First-principles data

VGeS4 (I41md) was studied in HSE06 hybrid DFT (remark: doubtful: the cell and its end members may not have kept one structure), where its enthalpy of mixing ΔH_mix from the P42/mnm end members VS2 and GeS2 equals -5.014 meV per atom.